First-principles data

Formula & Space group & Case & Theory & Remark & Result \\
\hline
ZnSnAsP & I2$_1$2$_1$2$_1$, #24 & - & r2SCAN & - & square root of the a-axis mean-square displacement of As at 298 K 0.092 angstrom; rms vibrational amplitude of As in the b direction at 298 K 0.094 angstrom; root-mean-square displacement of arsenic along the c axis at 298 K 0.092 angstrom; square root of the a-axis mean-square displacement of P at 298 K 0.091 angstrom; rms vibrational amplitude of P in the b direction at 298 K 0.091 angstrom; root-mean-square displacement of phosphorus along the c axis at 298 K 0.093 angstrom \\
AgBi2S3Cl & P21/m & - & r2SCAN & - & Ag root mean square displacement (1D RMSD) at 298 K 0.182 angstrom; Bi root mean square displacement (1D RMSD) at 298 K 0.128 angstrom; S root mean square displacement (1D RMSD) at 298 K 0.116 angstrom; Cl root mean square displacement (1D RMSD) at 298 K 0.134 angstrom \\
half-Heusler VCoSn & - & conduction-band electrons & r²SCAN + spin-orbit coupling & The undoped crystal's own electrons and holes change the coefficient by 10 μV/K or more up to 10¹⁸ per cm³ at 600 K and up to 10¹⁹ at 900 K, and the second set's often at heavier doping and lower temperature too. Those values hang on the gap, and on giving electrons and holes the same relaxation time & thermoelectric power (TEP) at 600 K with doping of 1e+18 per cubic centimetre -643 μV/K; thermoelectric power (TEP) at 600 K with doping of 1e+19 per cubic centimetre -463 μV/K; thermoelectric power (TEP) at 600 K with doping of 1e+20 per cubic centimetre -273 μV/K; thermoelectric power (TEP) at 600 K with doping of 1e+21 per cubic centimetre -133 μV/K \\
CuIn$_3$Sb$_2$Te$_2$ & P-4m2, #115 & at 300 K & r²SCAN+rVV10 & - & ω at 50% κ$_{ph}$ accumulation (100 nm grains) 42 cm-1; ω at 90% κ$_{ph}$ accumulation (100 nm grains) 89 cm-1 \\